Within r2SCAN, Cl_i in a-In-Ga-Zn-O (In:Ga:Zn = 1:4:1) (E_F = E_CBM, μ = ½E(Cl2)) (remark: a learned potential made the glass; not checked against measurements) is found to have a formation energy standard deviation among defect sites, charge -1 of 0.46 eV. The etch step H2O2(g) → H2O (near the surface, with no covalent bond to it) + O (on the site's own Si and its neighbour Ge), with the surface's Si-Ge (the named bond) parted (the first reaction of H2O2 near the Si-Ge dimer bond of (*Ge)(*GeH)(*Si)SiH) on Si0.5Ge0.5(100)(2×1) with one H per dimer atom (Si site with initial d(Si–H) = 1.49 Å, d(Si–Si) = 2.36 Å, d(Si–Ge) = 2.40, 2.45 Å, 1.22 nm² supercell) was studied in r²SCAN+rVV10 (remark: one random arrangement of the alloy), where its difference in zero-point energy between the transition state and the adsorbed state (TS minus adsorbed) equals -0.05 eV, its zero-point correction to the apparent activation barrier, measured from the separated reactants equals -0.01 eV, its zero-point vibrational energy correction to the adsorption energy before reaction equals 0.03 eV and its change in zero-point energy from the separated reactants to the product equals 0.04 eV. The (3 3 -2) facet of tungsten silicide (C11b structure, unreconstructed, vicinal to (110), lowest-energy edge termination in PBEsol at midway chemical potentials, whose least coordinated atom is Si with 5 neighbours, with 1 more Si atom per period than the crystal and its terraces would have) was studied in LDA on rescaled PBEsol geometries (remark: not checked against measurements), where its surface energy σ (chemical potentials midway between the pure elements' limits) equals 2.54 J/m². Within ωB97M-V//ωB97X-D3(BJ), gaseous Mn(O2CH) (name: (formato)manganese) is found to have a Mn-centred 4s character of the orbital holding the additional electron in the structurally relaxed anion of 79 %, a Mn-centred 3d character of the orbital holding the additional electron in the structurally relaxed anion of 5 %, an O-centred 2p character of the orbital holding the additional electron in the structurally relaxed anion of 4 %, a fraction of the relaxed anion's excess-electron orbital outside the occupied free-atom shells of 10 % and a r.m.s. radius of the attached electron's orbital in the geometry-optimised anion of 2.3 Å. the activated complex through which SiH2Cl2 oxidatively adds to Ru(CH2CHCH2)2 in the gas phase to yield RuH(CH2CHCH2)2(SiHCl2) (elementary reaction 2 of 2 in the spin-singlet route) was studied in ωB97X-D3(BJ), where its d(Si–H) for the bond broken by the reaction equals 1.99 Å, its Si-H Mayer bond order (bond broken by the reaction) equals 0.32, its Ru-Si bond distance (bond that forms during the reaction) equals 2.28 Å, its ruthenium-silicon bond order from Mayer analysis for the bond that the reaction forms equals 0.80, its Ru-H bond distance (bond that forms during the reaction) equals 1.60 Å and its ruthenium-hydrogen bond order from Mayer analysis for the bond that the reaction forms equals 0.63. Within r2SCAN, an O atom (bonded to 1 In and 3 Zn; 3.53 Å from the defect) at interstitial H (charge -1; as a hydroxyl; nearest metals In at 2.6 Å, In at 2.7 Å, In at 2.8 Å, In at 2.8 Å and Zn at 3.1 Å) in amorphous In-Ga-Zn-O (In:Ga:Zn = 4:2:3) (remark: such values missed their lab check; a learned potential made the glass; it may ionize in a larger cell; metals trap two of the electrons, and in HSE06 such forms are almost never as stable as charge +1; includes a lasting rearrangement of the glass) is found to have a ¹⁷O NMR quadrupolar coupling parameter C_Q of 3.06 MHz and an asymmetry parameter of the nuclear quadrupole interaction of 0.34. an O atom in an interstitial site of the asymmetric 70° (10 -6 -4 1)/(8 -6 -2 -9) GB in hcp Ru (site ranked 115 of 137 by stability with a machine-learned interatomic potential (1 = most stable), 0.99 solute atoms/nm²) was studied in PBEsol (remark: not checked against measurements), where its segregation energy relative to the most stable bulk Ru site (negative = bound) equals -0.29 eV. The band of the bend of NH bonded to three Al (the higher in wavenumber of 2 such; 2 modes per cell) at the reacting site before the step N-H* + SiMe3(NMe2) → N-SiMe3* + HNMe2 on AlN(10-10) with all Al on-top sites singly occupied by NH2 and all N on-top sites by H (slab model with a cell area of 0.9 nm²) was studied in r²SCAN+rVV10, where its intensity-weighted mean harmonic frequency equals 982 cm⁻¹ and its ω_harm (D in place of H) equals 756 cm⁻¹. CH2CNH_ads → CH2CN_ads + H_ads on silicon-terminated TaSi2(10-12) was studied in RPBE//rev-vdW-DF2 (remark: not checked against measurements), where its reaction energy E_rxn, non-interacting separate adsorbates equals 0.24 eV. Within scalar-relativistic MP2, a two-atom system of uncharged Mn and Tl in free space (lowest state found, head-on (180° c.m. scattering), c.m. energies) (remark: not checked against measurements) is found to have a r_min(E = 300 eV) of 0.888 Å. Within r2SCAN, As at the N position (As_N) in beta-trisilicon tetranitride [P63/m, #176] (N site in a shell of 3 Si, mean radius 1.74 Å, charge states -2 and -3 with net moments of 0 μB and 1 μB respectively) (remark: it has rearranged away from the named sites; one charge is never the lowest (negative U); this method missed its lab check) is found to have a (2-/3-) triple acceptor level above the valence band of 4.50 eV and a (2-/3-) triple acceptor level below the conduction band of 0.49 eV. Within r2SCAN, an O atom (neighbours Zn at 2.09 Å (which has 4 O), In at 2.10 Å (5 O), In at 2.12 Å (6 O), Zn at 2.16 Å (4 O); 2.45 Å from the defect) at an O vacancy holding one H (charge -1; as H on metal; the missing O was bonded to 1 In and 2 Zn; nearest metals Zn at 1.8 Å, Zn at 2.0 Å, In at 2.2 Å, In at 3.2 Å and Zn at 3.3 Å) in amorphous indium-zinc oxide (1:2 In:Zn) (remark: such values missed their lab check; a learned potential made the glass; it may ionize in a larger cell; metals trap two of the electrons, and in HSE06 such forms are almost never as stable as charge +1; the sign means little, as η is near 1) is found to have a ¹⁷O NMR quadrupolar coupling parameter C_Q of 1.48 MHz and an asymmetry parameter of the nuclear quadrupole interaction of 0.99. Within RPBE on rescaled PBEsol geometries, the [1-10] step on the (110) surface of moly disilicide (C11b structure, unreconstructed, one layer high, from the vicinal (2 2 -1) surface with terraces 15.6 Å wide, third lowest-energy edge termination in PBEsol at midway chemical potentials, whose least coordinated atom is Mo with 5 neighbours, with 1 fewer Si atom per period than the crystal and its terraces would have) (remark: such dipoles came out smaller than the few measured ones) is found to have a step dipole moment per repeat unit (positive when it reduces the work function) of 0.571 D. A Si dangling bond (backed by three Si, a model of the Pb1 centre) near the interface of structural model 4 of the Si(001)/SiO2 interface (0.8 angstroms inside the silicon from interface 2) was studied in TASK (remark: one site in one model; the same calculation in HSE06 failed its lab check), where its effective correlation energy U_eff at charge state 0 equals 1.22 eV. Within ωB97X-D3(BJ), the reactant complex of the gas-phase reaction Hf(CH3O)(MeCp)2(CH3) + C6H5OH → Hf(OC6H5)(CH3O)(MeCp)2 + CH4 (singlet; second reactant: a molecular model of a phenolic hydroxyl; surface modeled: an oxidised carbon mask, or a resist) is found to have a d(Hf–C) for the bond broken by the reaction of 2.26 Å, a Hf-C Mayer bond order (bond broken by the reaction) of 1.09, a d(H–O) for the bond broken by the reaction of 0.99 Å, a H-O Mayer bond order (bond broken by the reaction) of 0.91, a Hf-O bond distance (bond that forms during the reaction) of 4.10 Å and a hafnium-oxygen bond order from Mayer analysis for the bond that the reaction forms of 0.00. Within r²SCAN with HSE06 band edges, S at the O position (S_O) in cuprite dicopper oxide is found to have an only thermodynamically stable charge state of 0.00 e. Within r²SCAN+rVV10//rev-vdW-DF2, the reaction CH3CHNCH3* → CH3CNCH3* + H* on Ni/Si-terminated NiSi(111) (remark: the same calculation in rev-vdW-DF2 missed its lab check) is found to have an activation energy from the adsorbed reactant of 0.66 eV and an apparent activation energy relative to the gas-phase reactant of -1.86 eV. A surface Si atom (bonded to 3 Si, and to F of the adsorbate; 2.0 Å below the adsorbate-free surface's top heavy atom) beside reacted BF3 (split into CH3BF2 (with CH3 from the slab, with no bond to the surface) and F (on Si)) on Si(111) with CH3 chemisorbed on all top-layer Si atoms, one per atom (adsorbed at a surface density of 0.87 × 10¹⁴ per cm²) was studied in r²SCAN ΔSCF on r²SCAN+rVV10 geometries (remark: its lab check passed, but had no case like this; other products may be lower), where its BE(Si 2p3/2) relative to E_vac of the surface prior to adsorption (single-line experimental calibration) equals 104.28 eV, its Si 2p3/2 relative binding energy (substrate line set to zero) equals 1.23 eV, its ΔBE_initial(Si 2p3/2) vs. substrate peak equals 0.88 eV and its relaxation contribution to the Si 2p3/2 chemical shift with respect to the substrate peak equals 0.35 eV. Within ωB97M(2)//PBE0-D3(BJ), the gas-phase reaction Si(NiPr2)(OMe)3 → Si(NHiPr)(OMe)3 + propene (remark: not checked against measurements) is found to have a ΔH^‡(298 K), single step of 292.0 kJ/mol. the reaction cyclo[CCCH2CH2CCHCH2CH]* → cyclo[CCCH2CH2CCCH2CH]* + H* on Ir(111) was studied in optB88-vdW//rev-vdW-DF2 (remark: not checked against measurements), where its reaction energy E_rxn, non-interacting separate adsorbates equals -0.02 eV. Within r²SCAN on r²SCAN+rVV10 geometries, a surface Ni atom (bonded to 6 Al and 4 Ni, and to Si of the adsorbate; 0.2 Å below the adsorbate-free surface's top heavy atom) beside intact adsorbed Si(OEt)4 on clean NiAl(110) (adsorbed at a surface density of 1.08 × 10¹⁴ per cm²) (remark: partly dissociated, with a bond stretched by over 18%) is found to have a Bader effective charge of nickel in the ground state of -2.02 e and a QTAIM charge of Ni in the presence of the core hole, including the hole's charge of -1.25 e. Within r²SCAN on r²SCAN+rVV10 geometries, a W atom (in Cl3W; bonded to 3 Cl, and to 2 Ru and 2 Al of the surface) of reacted WCl5 (split into Cl3W (on Al and Ru) and 2 × Cl (on Al and Ru)) on clean RuAl(110) (adsorbed at a surface density of 1.00 × 10¹⁴ per cm²) (remark: other products may be lower) is found to have a Bader effective charge of tungsten in the ground state of 1.46 e, a QTAIM charge of W in the presence of the core hole, including the hole's charge of 0.99 e and a Bader electron gain ΔN of the adsorbate in response to core ionization (overestimates the transferred charge) of 1.30. A free-standing 0.43 nm diameter [2-1-10] nanowire of WC [P-6m2] (4 atoms per repeat, as W2C2) was studied in r2SCAN (remark: partly reconstructed from the ideal cut), where its mean relative bond-length change Δd/d_0 on relaxing the ideal bulk-truncated structure equals -1.1 % and its largest center-to-center distance between atoms across the nanowire equals 2.6 Å. WO2I2 adsorbed on W(110) was studied in rev-vdW-DF2 (remark: some starts fell apart, so it may be short-lived), where its ZPE change on adsorption equals 0.01 eV, its adsorbate net charge from Bader charge analysis equals -1.51 e, its work function change upon adsorption at one adsorbate per 1.14 nm² equals -0.36 eV and its highest unscaled harmonic adsorbate frequency ω_max equals 678 cm⁻¹. the 8-formula-unit anatase TiO2 cell containing 4 Sc_Ti and 2 oxygen vacancies (V_O) (lowest-energy configuration in the search, zero-stress geometry, symmetry C2/m) was studied in LDA (remark: not checked against measurements; the anatase cell is partly reconstructed), where its computed electronic band gap equals 3.68 eV. Within RPBE, a single Ru adatom on Mo(110) with 0.25 ML Zn substituted into the top layer (remark: the same calculation in r2SCAN+rVV10 missed its lab check on metal adatoms; the added element's arrangement is assumed) is found to have an E_b of the adatom relative to the free atom (negative = bound) of -5.553 eV. Mo:Hf0.5Zr0.5O2, monoclinic P21/c, with Mo on 12.5% and compensating vacancies on 6.25% of the cation sites (σ = 0, single SQS configuration, Zr14Hf12Mo4O64) was studied in r²SCAN+rVV10 (remark: not checked against measurements), where its shortest pseudocubic lattice parameter equals 5.069 Å, its intermediate axis length of the pseudocubic unit cell equals 5.180 Å and its longest cell edge in the pseudocubic setting equals 5.298 Å. A surface O atom (bonded to 3 Al; 2.4 Å below the surface's top heavy atom; one of 14 alike) of fluorinated α-Al2O3(0001), with 5.1 terminal F and 5.1 bridging F per nm² was studied in HSE06 ΔSCF on r²SCAN+rVV10 geometries (remark: its lab check passed, but had no case like this), where its O 1s binding energy (referenced to the vacuum level, calibrated to one measured line) equals 539.21 eV and its O 1s relative binding energy (substrate line set to zero) equals -0.30 eV. Within CCSD(T)//ωB97X-D3(BJ), the electron-attachment-induced cleavage of vapor-phase SiH2BrI into neutral SiH2I and the atomic bromine anion (remark: not checked against measurements) is found to have a thermochemical onset at 0 K of 0.56 eV. A Zn atom (bonded to 4 O at 1.95 to 2.08 Å) in amorphous In-Ga-Zn-O (In:Ga:Zn = 3:1:2) (undefected host, quenched structure no. 7) was studied in LAK on r²SCAN geometries (remark: such values missed their lab check; a learned potential made the glass; the sign means little, as η is near 1), where its QCC C_Q for Zn-67 equals -12.1 MHz. Within HISS + transition-state theory with a kT/h prefactor, a regular Al-O bond near the interface of Al2O3 on As-terminated In0.5Ga0.5As(001) (1.0 Å into the amorphous Al2O3 from interface 1, the upper As-terminated (001) face of In0.5Ga0.5As against Al2O3, total charge 0, reaction: Al-O + H2O → Al-OH + H-O) (remark: one path at one site in one model; the bonds that change differ from those named; not checked against measurements) is found to have a log10 of the backward rate constant in s⁻¹, including ZPE correction, at 125 °C of -22.3 and a log10 of the backward rate constant in s⁻¹, including ZPE correction, at 400 °C of -7.7. D022 Al3Hf(112) with one adsorbed H atom per cell (lateral cell area of 116 Å²) was studied in PBEsol + Boltzmann transport (remark: the same calculation in r2SCAN missed its lab check on pure metals), where its drift-momentum loss fraction 1 − p on electron scattering (specular = 0) equals 0.801, its Δρ·d per surface, thick-film limit, averaged over current directions equals 21.17 μΩ cm nm, its thickness-normalised excess resistivity Δρ·d for one surface of a thick film, current in the [11-1] direction equals 24.70 μΩ cm nm, its thickness-normalised excess resistivity Δρ·d for one surface of a thick film, current in the [1-10] direction equals 17.62 μΩ cm nm, its diffuse scattering cross section per defect equals 10.2 Å² and its Δ(ρd) at 1 defect/nm², relative to the clean surface equals 2.70 μΩ cm nm.